Relaxed structures from a DFT study of BF3 adsorbed on bare Cu(100)

They can include metastable forms and reference structures, such as a clean host or a free molecule. Learned potentials proposed many of the starting structures, and made any amorphous part.

A slab (BCu64F3), relaxed in r2SCAN+rVV10 with the first 32 atoms held:
68
Lattice="10.07 0 0 0 10.07 0 0 0 22" pbc="T T F"
Cu 1.259 1.259 5
Cu 3.776 1.259 5
Cu 6.294 1.259 5
Cu 8.811 1.259 5
Cu 1.259 3.776 5
Cu 3.776 3.776 5
Cu 6.294 3.776 5
Cu 8.811 3.776 5
Cu 1.259 6.294 5
Cu 3.776 6.294 5
Cu 6.294 6.294 5
Cu 8.811 6.294 5
Cu 1.259 8.811 5
Cu 3.776 8.811 5
Cu 6.294 8.811 5
Cu 8.811 8.811 5
Cu 0 0 6.78
Cu 2.518 0 6.78
Cu 5.035 0 6.78
Cu 7.553 0 6.78
Cu 0 2.518 6.78
Cu 2.518 2.518 6.78
Cu 5.035 2.518 6.78
Cu 7.553 2.518 6.78
Cu 0 5.035 6.78
Cu 2.518 5.035 6.78
Cu 5.035 5.035 6.78
Cu 7.553 5.035 6.78
Cu 0 7.553 6.78
Cu 2.518 7.553 6.78
Cu 5.035 7.553 6.78
Cu 7.553 7.553 6.78
Cu 1.259 1.259 8.576
Cu 3.777 1.259 8.577
Cu 6.294 1.257 8.575
Cu 8.812 1.259 8.577
Cu 1.259 3.776 8.576
Cu 3.775 3.777 8.576
Cu 6.294 3.776 8.576
Cu 8.813 3.777 8.576
Cu 1.259 6.295 8.576
Cu 3.776 6.294 8.577
Cu 6.294 6.295 8.576
Cu 8.812 6.294 8.577
Cu 1.259 8.812 8.576
Cu 3.776 8.812 8.577
Cu 6.294 8.812 8.576
Cu 8.812 8.811 8.577
Cu 0 0 10.313
Cu 2.518 0 10.313
Cu 5.035 0 10.313
Cu 7.553 0 10.313
Cu 0 2.518 10.314
Cu 2.518 2.518 10.314
Cu 5.036 2.519 10.312
Cu 7.553 2.518 10.31
Cu 0.001 5.035 10.313
Cu 2.516 5.035 10.313
Cu 5.036 5.034 10.311
Cu 7.551 5.034 10.312
Cu 0 7.553 10.313
Cu 2.518 7.553 10.313
Cu 5.036 7.554 10.313
Cu 7.552 7.553 10.313
B 6.25 4.12 13.313
F 7.419 4.722 13.327
F 5.145 4.835 13.32
F 6.184 2.809 13.375

A slab (BCu64F3), relaxed in r2SCAN+rVV10 with the first 32 atoms held:
68
Lattice="10.07 0 0 0 10.07 0 0 0 22" pbc="T T F"
Cu 1.259 1.259 5
Cu 3.776 1.259 5
Cu 6.294 1.259 5
Cu 8.811 1.259 5
Cu 1.259 3.776 5
Cu 3.776 3.776 5
Cu 6.294 3.776 5
Cu 8.811 3.776 5
Cu 1.259 6.294 5
Cu 3.776 6.294 5
Cu 6.294 6.294 5
Cu 8.811 6.294 5
Cu 1.259 8.811 5
Cu 3.776 8.811 5
Cu 6.294 8.811 5
Cu 8.811 8.811 5
Cu 0 0 6.78
Cu 2.518 0 6.78
Cu 5.035 0 6.78
Cu 7.553 0 6.78
Cu 0 2.518 6.78
Cu 2.518 2.518 6.78
Cu 5.035 2.518 6.78
Cu 7.553 2.518 6.78
Cu 0 5.035 6.78
Cu 2.518 5.035 6.78
Cu 5.035 5.035 6.78
Cu 7.553 5.035 6.78
Cu 0 7.553 6.78
Cu 2.518 7.553 6.78
Cu 5.035 7.553 6.78
Cu 7.553 7.553 6.78
Cu 1.258 1.26 8.576
Cu 3.775 1.26 8.576
Cu 6.294 1.261 8.576
Cu 8.811 1.258 8.578
Cu 1.259 3.777 8.576
Cu 3.776 3.777 8.577
Cu 6.294 3.777 8.576
Cu 8.812 3.776 8.577
Cu 1.26 6.294 8.576
Cu 3.777 6.294 8.578
Cu 6.294 6.293 8.576
Cu 8.812 6.293 8.576
Cu 1.258 8.811 8.576
Cu 3.775 8.811 8.576
Cu 6.294 8.811 8.576
Cu 8.813 8.812 8.576
Cu 0 0 10.313
Cu 2.515 0 10.313
Cu 5.035 0.001 10.308
Cu 0 2.518 10.314
Cu 2.517 2.518 10.313
Cu 5.036 2.52 10.313
Cu 7.552 2.518 10.314
Cu 0 5.035 10.313
Cu 2.518 5.035 10.314
Cu 5.035 5.035 10.313
Cu 7.553 5.035 10.313
Cu 0.001 7.552 10.313
Cu 2.518 7.553 10.314
Cu 5.038 7.555 10.314
Cu 7.554 7.551 10.309
Cu 7.55 10.068 10.314
F 5.599 7.797 13.34
B 5.986 9.053 13.309
F 7.267 9.348 13.344
F 5.09 10.016 13.326

A slab (BCu64F3), relaxed in r2SCAN+rVV10 with the first 32 atoms held:
68
Lattice="10.07 0 0 0 10.07 0 0 0 22" pbc="T T F"
Cu 1.259 1.259 5
Cu 3.776 1.259 5
Cu 6.294 1.259 5
Cu 8.811 1.259 5
Cu 1.259 3.776 5
Cu 3.776 3.776 5
Cu 6.294 3.776 5
Cu 8.811 3.776 5
Cu 1.259 6.294 5
Cu 3.776 6.294 5
Cu 6.294 6.294 5
Cu 8.811 6.294 5
Cu 1.259 8.811 5
Cu 3.776 8.811 5
Cu 6.294 8.811 5
Cu 8.811 8.811 5
Cu 0 0 6.78
Cu 2.518 0 6.78
Cu 5.035 0 6.78
Cu 7.553 0 6.78
Cu 0 2.518 6.78
Cu 2.518 2.518 6.78
Cu 5.035 2.518 6.78
Cu 7.553 2.518 6.78
Cu 0 5.035 6.78
Cu 2.518 5.035 6.78
Cu 5.035 5.035 6.78
Cu 7.553 5.035 6.78
Cu 0 7.553 6.78
Cu 2.518 7.553 6.78
Cu 5.035 7.553 6.78
Cu 7.553 7.553 6.78
Cu 1.259 1.259 8.576
Cu 3.776 1.259 8.576
Cu 6.294 1.259 8.576
Cu 8.812 1.259 8.576
Cu 1.259 3.777 8.577
Cu 3.776 3.775 8.576
Cu 6.294 3.776 8.577
Cu 8.811 3.776 8.577
Cu 1.257 6.294 8.576
Cu 3.776 6.294 8.576
Cu 6.295 6.294 8.576
Cu 8.812 6.294 8.576
Cu 1.259 8.812 8.577
Cu 3.776 8.813 8.576
Cu 6.294 8.812 8.577
Cu 8.811 8.812 8.577
Cu 0 0 10.314
Cu 2.518 0 10.314
Cu 5.035 0.001 10.313
Cu 7.553 0 10.313
Cu 0 2.518 10.314
Cu 2.518 2.518 10.314
Cu 5.035 2.516 10.313
Cu 7.553 2.518 10.313
Cu 0 5.035 10.314
Cu 2.518 5.036 10.312
Cu 5.034 5.036 10.311
Cu 7.553 5.036 10.313
Cu -0.001 7.553 10.314
Cu 2.518 7.552 10.312
Cu 5.034 7.552 10.312
Cu 7.553 7.552 10.313
F 4.806 5.15 13.324
B 4.125 6.276 13.314
F 4.761 7.427 13.329
F 2.812 6.25 13.372

A slab (BCu64F3), relaxed in r2SCAN+rVV10 with the first 32 atoms held:
68
Lattice="10.07 0 0 0 10.07 0 0 0 22" pbc="T T F"
Cu 1.259 1.259 5
Cu 3.776 1.259 5
Cu 6.294 1.259 5
Cu 8.811 1.259 5
Cu 1.259 3.776 5
Cu 3.776 3.776 5
Cu 6.294 3.776 5
Cu 8.811 3.776 5
Cu 1.259 6.294 5
Cu 3.776 6.294 5
Cu 6.294 6.294 5
Cu 8.811 6.294 5
Cu 1.259 8.811 5
Cu 3.776 8.811 5
Cu 6.294 8.811 5
Cu 8.811 8.811 5
Cu 0 0 6.78
Cu 2.518 0 6.78
Cu 5.035 0 6.78
Cu 7.553 0 6.78
Cu 0 2.518 6.78
Cu 2.518 2.518 6.78
Cu 5.035 2.518 6.78
Cu 7.553 2.518 6.78
Cu 0 5.035 6.78
Cu 2.518 5.035 6.78
Cu 5.035 5.035 6.78
Cu 7.553 5.035 6.78
Cu 0 7.553 6.78
Cu 2.518 7.553 6.78
Cu 5.035 7.553 6.78
Cu 7.553 7.553 6.78
Cu 1.259 1.259 8.576
Cu 3.777 1.258 8.576
Cu 6.294 1.259 8.576
Cu 8.811 1.259 8.576
Cu 1.259 3.775 8.576
Cu 3.777 3.776 8.577
Cu 6.295 3.776 8.576
Cu 8.812 3.777 8.578
Cu 1.259 6.294 8.576
Cu 3.778 6.294 8.576
Cu 6.294 6.293 8.576
Cu 8.81 6.294 8.576
Cu 1.259 8.813 8.576
Cu 3.776 8.811 8.578
Cu 6.294 8.812 8.576
Cu 8.811 8.812 8.577
Cu 0.001 0.002 10.313
Cu 2.517 0 10.313
Cu 5.035 0 10.313
Cu 7.552 0.001 10.313
Cu 0 2.518 10.313
Cu 2.518 2.517 10.313
Cu 5.035 2.518 10.313
Cu 7.553 2.518 10.314
Cu 0.002 5.037 10.313
Cu 2.518 5.035 10.309
Cu 5.036 5.035 10.313
Cu 7.553 5.036 10.314
Cu 0 7.553 10.31
Cu 2.516 7.55 10.313
Cu 5.036 7.553 10.313
Cu 7.551 7.552 10.313
B 1.126 6.62 13.313
F 2.359 7.077 13.337
F 0.115 7.462 13.315
F 0.902 5.326 13.371

A slab (BCu64F3), relaxed in rev-vdW-DF2 with the first 32 atoms held:
68
Lattice="10.204 0 0 0 10.204 0 0 0 22.2926" pbc="T T F"
Cu 1.276 1.276 5.067
Cu 3.826 1.276 5.067
Cu 6.378 1.276 5.067
Cu 8.928 1.276 5.067
Cu 1.276 3.826 5.067
Cu 3.826 3.826 5.067
Cu 6.378 3.826 5.067
Cu 8.928 3.826 5.067
Cu 1.276 6.378 5.067
Cu 3.826 6.378 5.067
Cu 6.378 6.378 5.067
Cu 8.928 6.378 5.067
Cu 1.276 8.928 5.067
Cu 3.826 8.928 5.067
Cu 6.378 8.928 5.067
Cu 8.928 8.928 5.067
Cu 0 0 6.87
Cu 2.551 0 6.87
Cu 5.102 0 6.87
Cu 7.653 0 6.87
Cu 0 2.551 6.87
Cu 2.551 2.551 6.87
Cu 5.102 2.551 6.87
Cu 7.653 2.551 6.87
Cu 0 5.102 6.87
Cu 2.551 5.102 6.87
Cu 5.102 5.102 6.87
Cu 7.653 5.102 6.87
Cu 0 7.653 6.87
Cu 2.551 7.653 6.87
Cu 5.102 7.653 6.87
Cu 7.653 7.653 6.87
Cu 1.276 1.276 8.686
Cu 3.827 1.276 8.686
Cu 6.378 1.274 8.685
Cu 8.929 1.276 8.686
Cu 1.276 3.826 8.687
Cu 3.825 3.827 8.685
Cu 6.378 3.826 8.683
Cu 8.93 3.827 8.685
Cu 1.276 6.378 8.686
Cu 3.826 6.378 8.686
Cu 6.378 6.38 8.684
Cu 8.929 6.378 8.686
Cu 1.276 8.929 8.686
Cu 3.827 8.929 8.687
Cu 6.378 8.929 8.687
Cu 8.929 8.929 8.687
Cu 0 0 10.447
Cu 2.551 0 10.447
Cu 5.102 0.001 10.447
Cu 7.653 0.001 10.447
Cu 0 2.551 10.447
Cu 2.552 2.551 10.447
Cu 5.104 2.553 10.444
Cu 7.652 2.552 10.443
Cu 0 5.102 10.447
Cu 2.551 5.102 10.447
Cu 5.104 5.101 10.441
Cu 7.651 5.101 10.443
Cu 0 7.653 10.447
Cu 2.551 7.653 10.447
Cu 5.103 7.653 10.447
Cu 7.653 7.653 10.447
F 6.196 2.814 13.745
B 6.309 4.133 13.715
F 7.508 4.695 13.727
F 5.223 4.891 13.723

A slab (BCu64F3), relaxed in vdW-DF2 with the first 32 atoms held:
68
Lattice="10.6168 0 0 0 10.6168 0 0 0 23.1946" pbc="T T F"
Cu 1.327 1.327 5.271
Cu 3.981 1.327 5.271
Cu 6.636 1.327 5.271
Cu 9.289 1.327 5.271
Cu 1.327 3.981 5.271
Cu 3.981 3.981 5.271
Cu 6.636 3.981 5.271
Cu 9.289 3.981 5.271
Cu 1.327 6.636 5.271
Cu 3.981 6.636 5.271
Cu 6.636 6.636 5.271
Cu 9.289 6.636 5.271
Cu 1.327 9.289 5.271
Cu 3.981 9.289 5.271
Cu 6.636 9.289 5.271
Cu 9.289 9.289 5.271
Cu 0 0 7.148
Cu 2.655 0 7.148
Cu 5.308 0 7.148
Cu 7.963 0 7.148
Cu 0 2.655 7.148
Cu 2.655 2.655 7.148
Cu 5.308 2.655 7.148
Cu 7.963 2.655 7.148
Cu 0 5.308 7.148
Cu 2.655 5.308 7.148
Cu 5.308 5.308 7.148
Cu 7.963 5.308 7.148
Cu 0 7.963 7.148
Cu 2.655 7.963 7.148
Cu 5.308 7.963 7.148
Cu 7.963 7.963 7.148
Cu 1.327 1.327 9.034
Cu 3.981 1.327 9.034
Cu 6.636 1.325 9.033
Cu 9.29 1.327 9.034
Cu 1.327 3.981 9.035
Cu 3.979 3.981 9.033
Cu 6.636 3.981 9.031
Cu 9.292 3.982 9.033
Cu 1.327 6.636 9.034
Cu 3.98 6.637 9.033
Cu 6.636 6.638 9.032
Cu 9.291 6.636 9.034
Cu 1.327 9.29 9.034
Cu 3.982 9.29 9.035
Cu 6.636 9.29 9.035
Cu 9.29 9.29 9.035
Cu 5.309 5.308 10.848
Cu 7.961 5.307 10.85
Cu 0 0 10.856
Cu 2.654 0 10.856
Cu 5.309 0.001 10.856
Cu 7.963 0 10.856
Cu 0 2.654 10.857
Cu 2.655 2.655 10.857
Cu 5.309 2.656 10.852
Cu 7.963 2.655 10.851
Cu 0 5.309 10.856
Cu 2.654 5.309 10.856
Cu 0 7.963 10.856
Cu 2.654 7.963 10.856
Cu 5.309 7.963 10.856
Cu 7.963 7.962 10.856
F 6.439 3.034 14.239
B 6.544 4.36 14.232
F 7.746 4.933 14.244
F 5.448 5.115 14.245
